Calculated properties

Compound & Space group & Functional & Largest screened d-shell local moment in the paramagnetic phase [μ_B] & max. d-shell μ_inst [μ_B] \\
\hline
bcc Fe & Im-3m, cubic & PBEsol+DMFT & 1.923 & 2.429 \\
CaInVF6 & P312 & PBEsol+DMFT & 1.964 & 2.082 \\